| Compound | Case | Theory | Remark | Initial-state chemical shift of the O 1s binding energy from its mean in the defect-free film [eV] | Initial-state O 1s core-level shift (CLS) from the same atom's binding energy in the pristine structure [eV] |
|---|---|---|---|---|---|
| amorphous In-Zn oxide (In:Zn = 1:2) | O atom (of a hydroxyl; neighbours Zn at 1.98 Å (which has 4 O), Zn at 2.07 Å (4 O), Zn at 2.08 Å (4 O); H at 1.003 Å; 1.0 Å from the defect) at interstitial H (charge -1; as a hydroxyl; nearest metals Zn at 2.2 Å, Zn at 2.4 Å, Zn at 2.5 Å, Zn at 2.5 Å and Zn at 2.6 Å) | r²SCAN | not checked against measurements; a learned potential made the glass; it may ionize in a larger cell; metals trap two of the electrons, and in HSE06 such forms are almost never as stable as charge +1; includes a lasting rearrangement of the glass; without the cell's charged background, about 0.2 eV higher per unit of positive charge; with the core hole its sign may differ | 0.97 | 0.85 |
| amorphous In-Ga-Zn-O (In:Ga:Zn = 1:3:6) | O atom (bonded to 1 In, 1 Ga and 1 Zn; 3.06 Å from the defect) at an O vacancy holding one H (charge +1; as H on metal; the missing O was bonded to 1 Ga and 3 Zn; nearest metals Zn at 1.7 Å, Zn at 2.1 Å, Ga at 2.7 Å, Zn at 2.7 Å and Ga at 3.5 Å) | r²SCAN | not checked against measurements; a learned potential made the glass; without the cell's charged background, about 0.2 eV higher per unit of positive charge; with the core hole its sign may differ | -0.04 | 0.28 |
| amorphous In-Ga oxide (In:Ga = 2:1) | O atom (bonded to 2 In and 2 Ga; 3.57 Å from the defect) at an O vacancy (charge +2; the missing O was bonded to 2 In and 1 Ga; nearest metals Ga at 2.0 Å, In at 2.2 Å, In at 2.6 Å, In at 3.0 Å and Ga at 3.4 Å) | r²SCAN | not checked against measurements; a learned potential made the glass; without the cell's charged background, about 0.2 eV higher per unit of positive charge; with the core hole its sign may differ | 0.46 | 0.32 |
| amorphous In-Ga-Zn oxide (In:Ga:Zn = 1:2:1) | O atom (bonded to 2 Ga and 1 Zn; 3.70 Å from the defect) at interstitial H (charge +1; as a hydroxyl; nearest metals Ga at 2.4 Å, Ga at 2.4 Å, Zn at 2.6 Å, Zn at 2.7 Å and In at 2.8 Å) | r²SCAN | not checked against measurements; a learned potential made the glass; without the cell's charged background, about 0.2 eV higher per unit of positive charge; with the core hole its sign may differ | -0.05 | 0.06 |
| amorphous Ga-Zn oxide (Ga:Zn = 1:1) | O atom (bonded to 3 Ga; 3.07 Å from the defect) at an O vacancy (charge 0; the missing O was bonded to 1 Ga and 3 Zn; nearest metals Zn at 1.6 Å, Ga at 1.6 Å, Zn at 1.8 Å, Ga at 3.0 Å and Zn at 3.0 Å) | r²SCAN | not checked against measurements; a learned potential made the glass; with the core hole its sign may differ | 0.59 | -0.22 |
| amorphous In-Zn oxide (In:Zn = 1:1) | O atom (bonded to 1 In and 4 Zn; 3.49 Å from the defect) at interstitial H (charge -1; as H on metal; nearest metals Zn at 1.6 Å, Zn at 1.7 Å, In at 3.3 Å, Zn at 3.5 Å and In at 3.6 Å) | r²SCAN | not checked against measurements; a learned potential made the glass; usually not the lowest form at this charge; without the cell's charged background, about 0.2 eV higher per unit of positive charge; with the core hole its sign may differ | 0.00 | 0.21 |
| amorphous indium-gallium oxide (1:1 In:Ga) | O atom (bonded to 2 In and 1 Ga; 3.06 Å from the defect) at interstitial H (charge +1; as a hydroxyl; nearest metals In at 2.5 Å, Ga at 2.7 Å, In at 2.7 Å, In at 2.8 Å and Ga at 2.9 Å) | r²SCAN | not checked against measurements; a learned potential made the glass; without the cell's charged background, about 0.2 eV higher per unit of positive charge; with the core hole its sign may differ | -0.34 | 0.08 |
| a-Ga$_{2}$O$_{3}$ | O atom (bonded to 3 Ga; 3.86 Å from the defect) at interstitial H (charge -1; as a hydroxyl; nearest metals Ga at 2.3 Å, Ga at 2.3 Å, Ga at 2.4 Å, Ga at 2.5 Å and Ga at 2.9 Å) | r²SCAN | not checked against measurements; a learned potential made the glass; metals trap two of the electrons; includes a lasting rearrangement of the glass; without the cell's charged background, about 0.2 eV higher per unit of positive charge; with the core hole its sign may differ | -0.12 | 0.07 |
| a-InGaZnO$_{4}$ (cooling rate 3 K/ps) | O atom (bonded to 1 In and 2 Ga; 3.00 Å from the defect) at an O vacancy holding one H (charge -1; as H on metal; the missing O was bonded to 1 In, 1 Ga and 1 Zn; nearest metals Ga at 1.6 Å, In at 1.9 Å, Zn at 1.9 Å, Ga at 3.2 Å and In at 3.5 Å) | r²SCAN | not checked against measurements; a learned potential made the glass; metals trap two of the electrons, and in HSE06 such forms are almost never as stable as charge +1; includes a lasting rearrangement of the glass; without the cell's charged background, about 0.2 eV higher per unit of positive charge; with the core hole its sign may differ | -0.12 | 0.29 |
| amorphous gallium-zinc oxide (1:5 Ga:Zn) | O atom (bonded to 3 Zn; to 4 Zn without the defect; 3.80 Å from the defect) at an O vacancy (charge 0; the missing O was bonded to 4 Zn; nearest metals Zn at 1.5 Å, Zn at 1.8 Å, Zn at 1.9 Å, Zn at 2.5 Å and Zn at 3.3 Å) | r²SCAN | not checked against measurements; a learned potential made the glass; with the core hole its sign may differ | -0.67 | -0.26 |
| amorphous gallium-zinc oxide (2:1 Ga:Zn) | O atom (bonded to 3 Ga; 2.67 Å from the defect) at interstitial H (charge -1; as a hydroxyl; nearest metals Ga at 2.2 Å, Ga at 2.2 Å, Zn at 2.4 Å, Ga at 2.9 Å and Ga at 3.1 Å) | r²SCAN | not checked against measurements; a learned potential made the glass; metals trap two of the electrons; without the cell's charged background, about 0.2 eV higher per unit of positive charge; with the core hole its sign may differ | 0.46 | -0.22 |
| amorphous In-Ga-Zn-O (In:Ga:Zn = 2:1:3) | O atom (bonded to 1 In, 1 Ga and 1 Zn; 3.25 Å from the defect) at interstitial H (charge -1; as H on metal; nearest metals Zn at 1.6 Å, In at 1.9 Å, Zn at 2.4 Å, Zn at 2.5 Å and Ga at 2.9 Å) | r²SCAN | not checked against measurements; a learned potential made the glass; usually not the lowest form at this charge; without the cell's charged background, about 0.2 eV higher per unit of positive charge; with the core hole its sign may differ | 0.28 | 0.05 |